Calculated properties

With DFT (PBEsol), we obtain for Ba3MgO (space group Pm-3m) a density of electronic states g(E) within roughly 0.4 eV on either side of the Fermi level of 0.945 states/eV per atom.

Calculations on a Sc dopant on a W site in tungsten dioxide (space group Fm-3m, No. 225) (1 of 8 replaced) with r2SCAN meta-GGA yield a density of electronic states g(E) within roughly 0.4 eV on either side of the Fermi level of 1.072 states/eV per atom.

With DFT-LDA, we obtain for a Pd dopant on a Cu site in Hf4CuP (space group P4/mcc, No. 124) (1 of 4 replaced) a density of electronic states g(E) within roughly 0.4 eV on either side of the Fermi level of 0.813 states/eV per atom.

Calculations on a neutral Y-on-Sn antisite defect (site 2 of 2) in Y8Sn5Bi (space group I-4, No. 82) (supercell size: 28 atoms) with vdW-DF3-opt2 yield a density of electronic states g(E) within roughly 0.4 eV on either side of the Fermi level of 0.806 states/eV per atom.

With SCAN+rVV10, we obtain for S substituting for C (site 1 of 3) in Hf3Zr2C3N2 (space group Cm) (1 in 9) a density of electronic states g(E) within roughly 0.4 eV on either side of the Fermi level of 0.197 states/eV per atom.

With DFT (PBEsol), we obtain for a neutral Mg vacancy defect (next to 4 Mg and 4 Pt) in Mg5Pt2 (space group P-1, No. 2) (supercell size: 28 atoms) a density of electronic states g(E) within roughly 0.4 eV on either side of the Fermi level of 0.365 states/eV per atom.

Calculations on Au7In6Sb2 (space group P-3m1) with DFT (PBEsol) yield a density of electronic states g(E) within roughly 0.4 eV on either side of the Fermi level of 0.366 states/eV per atom.

Calculations on a Hf dopant on a W site in WMoCuAl5 (space group P4/mmm, No. 123) (1 of 4 replaced) with LAK yield a density of electronic states g(E) within roughly 0.4 eV on either side of the Fermi level of 0.241 states/eV per atom.

With PBEsol+SOC, we obtain for VNi2Si3 (space group P-4m2, No. 115) (remark: doubtful: the average over energy may be far from the value at the Fermi level itself, and can even change the other way) a density of electronic states g(E) within roughly 0.4 eV on either side of the Fermi level of 0.654 states/eV per atom.

With DFT-LDA, we obtain for Y2Co4GaGe3 (space group C222, No. 21) a density of electronic states g(E) within roughly 0.4 eV on either side of the Fermi level of 0.805 states/eV per atom.

Calculations on a neutral Ni-on-Fe antisite defect (next to 8 Fe) in Fe5Co2Ni (space group I4/mmm, No. 139) (supercell size: 32 atoms) with DFT (PBEsol) yield a density of electronic states g(E) within roughly 0.4 eV on either side of the Fermi level of 0.966 states/eV per atom, a spin polarization around the Fermi energy of -59.40 %, a net spin magnetisation per cell of 67.57 μB and a largest on-site spin moment of 2.712 μB.

With TASK, we obtain for a neutral Pd vacancy defect (site 3 of 5) in La3TiPd12 (space group P4/mmm, No. 123) (supercell size: 32 atoms) a density of electronic states g(E) within roughly 0.4 eV on either side of the Fermi level of 0.248 states/eV per atom.

With BEEF-vdW, we obtain for neutral interstitial S in In5S8 (space group I-4m2, No. 119) (supercell size: 26 atoms) a density of electronic states g(E) within roughly 0.4 eV on either side of the Fermi level of 0.076 states/eV per atom.

With DFT (PBEsol), we obtain for Ca3FeO4 (space group Pm-3m, No. 221) a density of electronic states g(E) within roughly 0.4 eV on either side of the Fermi level of 0.391 states/eV per atom, a spin polarization around the Fermi energy of -99.33 %, a Voigt–Reuss–Hill shear modulus of 80.59 GPa, an E_VRH of 200.2 GPa, a maximum zone-centre phonon frequency ω_max of the modelled cell of 418.4 cm^-1 and a largest on-site spin moment of 3.548 μB.

Calculations on HfZrSbAs (space group P63mc, No. 186) with r2SCAN meta-GGA yield a density of electronic states g(E) within roughly 0.4 eV on either side of the Fermi level of 0.298 states/eV per atom.

With AM05, we obtain for Sr substituting for Ca in CaCrMnP2 (space group I-4m2) (1 in 5) a density of electronic states g(E) within roughly 0.4 eV on either side of the Fermi level of 0.736 states/eV per atom, a spin polarization around the Fermi energy of -6.48 %, a net spin magnetisation per cell of 13.97 μB and a largest on-site spin moment of 1.481 μB.

With r2SCAN meta-GGA, we obtain for a neutral Sb-on-As antisite (site 1 of 2) in Y6Sb2As3Te (space group P-1) (36-atom cell) a density of electronic states g(E) within roughly 0.4 eV on either side of the Fermi level of 0.203 states/eV per atom.

With r2SCAN meta-GGA, we obtain for neutral H in an interstitial position in TiCo2Pt (space group P42/mmc, No. 131) (supercell size: 32 atoms) (remark: doubtful) a density of electronic states g(E) within roughly 0.4 eV on either side of the Fermi level of 0.484 states/eV per atom, a spin polarization around the Fermi energy of -73.53 %, a net spin magnetisation per cell of 13.62 μB and a largest on-site spin moment of 1.401 μB.

With DFT (PBEsol), we obtain for AuCu3Al2 (space group I41/amd, No. 141) a density of electronic states g(E) within roughly 0.4 eV on either side of the Fermi level of 0.223 states/eV per atom, a Voigt–Reuss–Hill shear modulus of 59.54 GPa, an E_VRH of 157.6 GPa, a C11 of 188.7 GPa, a C12 of 145.2 GPa and a C13 of 112.0 GPa.

With optB88-vdW, we obtain for a neutral S vacancy (site 2 of 2) in Zr2S3 (space group C2/m) (30-atom cell) a density of electronic states g(E) within roughly 0.4 eV on either side of the Fermi level of 0.410 states/eV per atom.

With optPBE-vdW, we obtain for HfGe2 (space group C2/c) a density of electronic states g(E) within roughly 0.4 eV on either side of the Fermi level of 0.288 states/eV per atom.

Calculations on Hf2Zr6SiCN4 (space group C2, No. 5) with DFT-LDA yield a density of electronic states g(E) within roughly 0.4 eV on either side of the Fermi level of 0.533 states/eV per atom.

With DFT (PBEsol), we obtain for a Sn dopant on a Ni site in tetrataenite (NiFe) (25% Sn-doped) a density of electronic states g(E) within roughly 0.4 eV on either side of the Fermi level of 0.869 states/eV per atom, a spin polarization around the Fermi energy of -45.49 %, a net spin magnetisation per cell of 11.4 μB and a largest on-site spin moment of 2.509 μB.

Calculations on Mn2AgAl3 (space group P4/mmm, No. 123) with DFT-LDA yield a density of electronic states g(E) within roughly 0.4 eV on either side of the Fermi level of 0.471 states/eV per atom, a spin polarization around the Fermi energy of -23.34 % and a largest on-site spin moment of 2.593 μB.